DFT results

ordered In0.5Ga0.5N [R3m], -2.4% equibiaxial strain in (0001) by PBE -> volume 13 Å³/atom
W3Ta5 [P2/m] by PET-MAD-S 1.6 (machine-learned potential) -> bulk modulus 170 GPa